First-principles data

* PbTi2SnO6 [P4mm]: MACE-MPA-0 (machine-learned potential) (remark: doubtful: it relaxed to a cell whose proportions differ from the given one's by over 8%) elastic constant C44 25.95 GPa, Poisson's ratio (Hill average) 0.265, longitudinal speed of sound in a polycrystal 4.478 km/s, transverse speed of sound in a polycrystal 2.534 km/s, elastic Debye temperature 343.5 K
* La2FeScO6 [P4/mmm]: GGA-PBEsol net magnetic moment 0.24 μB per atom
* VSn2S6 [P-3m1], at 3 GPa: r²SCAN net magnetic moment 0.11 μB per atom
* SnBiSbTe4, two-dimensional structure: LDA electron affinity 4.51 eV
* MgZn3O4 [Pm-3m]: SevenNet-0 (machine-learned potential) volume 10.1 Å³ per atom
* BiPS4 [Cmcm]: GGA-PBEsol formation energy -0.25 eV per atom
* TiSiO4 [Cmmm]: SevenNet-l3i5+D3(BJ) (machine-learned potential) shear modulus (Hill average) 136.2 GPa, Young's modulus (Hill average) 342.3 GPa, Poisson's ratio (Hill average) 0.256, longitudinal speed of sound in a polycrystal 9.913 km/s, transverse speed of sound in a polycrystal 5.676 km/s, elastic Debye temperature 897.3 K
* Zr2HfO6 [I4/mmm], at 3 GPa: HSE06@PBE theoretical smallest direct gap 5.577 eV
* CaIn2C2 [P2/m]: MACE-MPA-0 (machine-learned potential) lowest optical phonon at the zone centre (negative if imaginary) -135.8 cm⁻¹
* MnCoAl2 [P4/mmm]: PET-OMat-S (machine-learned potential) volume 12.2 Å³ per atom
* α-BeBr2, -1.2% uniaxial strain along [001]: LDA energy relative to the unstrained cell 0.682 meV/atom, uniaxial stress, positive in tension -0.627 GPa
* LaYO3 [P3m1], +4.5% biaxial strain in the (10-10) plane: mBJ (remark: doubtful) hole mass (harmonic mean over directions) 2.381 m_e
* GeSi13 [R3m], -2% uniaxial strain along [1-100]: GFN1-xTB (tight binding) theoretical band gap 0.34 eV
* SnSi2 [C2/m]: GFN1-xTB (tight binding) volume 24.9 Å³ per atom
* TiYO3 [P3m1]: GGA-PBE density 5.063 g/cm³, mean distance to the nearest neighbour 2.129 Å, lattice constant a 3.482 Å, lattice constant c 5.769 Å, mean distance from the Ti site to its 7 nearest neighbours 2.257 Å
* Rb3CoNi2F9 [P6_3/mmc]: PBE+U volume 14.9 Å³ per atom
* Ta2CN [P-6m2], +1.2% uniaxial strain along [0001]: GGA-PBE lattice constant a 2.998 Å, lattice constant c 5.832 Å, density 14.19 g/cm³, mean distance to the nearest neighbour 2.257 Å, shortest distance from C to its first shell of neighbours 2.250 Å, longest distance from C to its first shell of neighbours 2.250 Å
* Al4PAs3 [R3m], +3% biaxial strain in the (0001) plane: GGA-PBEsol volume 23.3 Å³ per atom
* ScInO3 [R32]: GGA-PBE (remark: without LO-TO splitting) highest zone-center phonon frequency 592 cm⁻¹
* PbSnO2, two-dimensional structure, -0.75% uniaxial strain along a shortest lattice vector: r²SCAN energy relative to the unstrained cell 0.020 meV/atom, uniaxial stress, positive in tension -0.012 N/m
* IrHf2NbO8 [Cmm2]: PBE0@PBE theoretical smallest direct gap 3.099 eV
* Sr2MgB2O6 [C2/m]: GGA-PBEsol lowest optical phonon at the zone centre (negative if imaginary) 104.8 cm⁻¹
* CoNi [P6_3/mmc]: LDA net magnetic moment 1.13 μB per atom [measured: Co0.5Ni0.5 (alloy, Fm-3m): saturation moment per atom = 1.14 μB]
* Gd2SeP [R-3m], +1% biaxial strain in the (0001) plane: GGA-PBEsol mean Fermi velocity 4.030 10⁵ m/s, largest spin moment on one atom 6.762 μB, energy relative to the unstrained cell 1.886 meV/atom, mean in-plane stress, positive in tension 1.335 GPa